Within transition-state theory on rev-vdW-DF2//r2SCAN+rVV10, the reaction [C2H5O]* + RuCp2 → C5H5* + [C2H5O]Ru(C5H5) (RuCp2 = bis(cyclopentadienyl)ruthenium) at a full inhibitor layer of ethanol (bound by EtOH → C2H5O* + ½ H2; 6.7 per nm²) on TiN(100) (clean surface) (1.78 nm² periodic slab, gas held at 10 Pa) (remark: not checked against measurements; from a constrained structure, not a true saddle; the final products' energy is unknown; with estimated vibrations) is found to have a log10 of the net rate per site in s⁻¹, ignoring competing reactions (150 °C) of -78.7, a log10 of the net rate per site in s⁻¹, ignoring competing reactions (250 °C) of -63.6 and a log10 of the net rate per site in s⁻¹, ignoring competing reactions (350 °C) of -53.3.
Within DFT-r2SCAN, molecular O2 at an interstitial site in a-Ga-Zn-O (Ga:Zn atomic ratio 1:2) (charge -2, as a peroxide ion, with O bonded to Zn at 2.08 Å, Zn at 2.11 Å, Zn at 2.17 Å, and O bonded to Ga at 1.91 Å, Zn at 2.16 Å) (remark: a learned potential made the glass) is found to have a O-O bond length of 1.488 Å, a highest harmonic wavenumber of the defect's atoms, with the host held of 870 cm-1 and a mean Bader charge of that O of -0.71 e.
a PbTiO3(001) thin-film capacitor (polar tetragonal P4mm phase) with Co-terminated CoAl(001) electrodes at zero bias (short circuit) (ferroelectric thickness 17 cation layers, TiO2 terminal planes, CsCl-structure CoAl contacts strained to match the film, ideally abrupt interfaces, one domain, first layer next to the electrode that P points away from) was studied in r2SCAN+rVV10 (remark: not checked against measurements), where its out-of-plane polar cation-anion offset in cation plane 13 equals 0.27 Å, its out-of-plane polar cation-anion offset in cation plane 14 equals 0.35 Å, its out-of-plane polar cation-anion offset in cation plane 15 equals 0.26 Å, its out-of-plane polar cation-anion offset in cation plane 16 equals 0.32 Å and its out-of-plane polar cation-anion offset in cation plane 17 equals 0.22 Å.
Within DFT-HSE06, substrate-free 1L 2H-MoSe2 with one Al adatom (remark: such sites, shapes and spins missed their lab check) is found to have a height of the Al atom above the sheet's outer atomic plane (charge 0) of 1.87 Å, a Bader charge of the Al atom (charge 0) of 0.88 e, a distance from the Al atom to its nearest neighbour, Se (charge -1) of 2.61 Å, a height of the Al atom above the sheet's outer atomic plane (charge -1) of 1.79 Å and a Bader charge of the Al atom (charge -1) of 0.86 e.
Within rev-vdW-DF2, the cyclic adsorbate CH(SiH3)CHCHCHCH on the Si termination of TiSi(210) (lattice constants a > c > b) is found to have a shortest bond from adsorbate Si to surface Ti of 2.65 Å, a shortest bond from adsorbate Si to surface Si of 2.70 Å, a shortest bond from adsorbate H to surface Ti of 1.84 Å, a shortest bond from adsorbate C to surface Ti of 2.59 Å, a longest Si-H bond length within the adsorbate of 1.64 Å and a Si-C bond length within the adsorbate of 1.99 Å.
the acetic acid attack in water that cleaves the Hf–O bond of a Hf(OH)3-OHf(OH)3 cluster used to model HfO2 (3 additional explicit water molecules, 1 M etchant, pathway in which the metal first binds the incoming group) was studied in ωB97M-V/C-PCM//B3LYP-D4 (remark: this method missed its lab check; the metal has fewer neighbors than in many solids, so may react far more easily than its film; the metal may hold too few waters; ωB97M-V's barriers on metals are below measured ones; forms with a further bridge, which can be much lower, were left out), where its Gibbs energy barrier at 25 °C (largest rise from the reactants or any minimum reached first) equals 68.3 kJ/mol and its log10 of the Eyring rate per bond in s⁻¹ (25 °C, 1 mol/L of etchant) equals 0.8.
defective TiO2 (structure type α-PbO2) with 1 O missing and 1 Ti substituted by Zn in 12 f.u. (most favorable arrangement found, P1 symmetry, no external stress) was studied in HSE06 on r2SCAN+rVV10 geometries (remark: not checked against measurements; the α-PbO2-type cell's phonons weren't tested), where its calculated band gap equals 4.2 eV.
the reaction NbOF3(g) → NbF3(g) + O(g) was studied in r2SCAN-D4//ωB97X-D3(BJ) (remark: not checked against measurements; a ground state's spin is unsure), where its bond dissociation energy at 0 K equals 7.92 eV.